DFT results

crystal	space group	theory	B0 [GPa]
SmUN2	R-3m	DFT (r2SCAN)	168
KMg4P3 (potassium magnesium phosphide)	Cmcm	DFT (r2SCAN)	50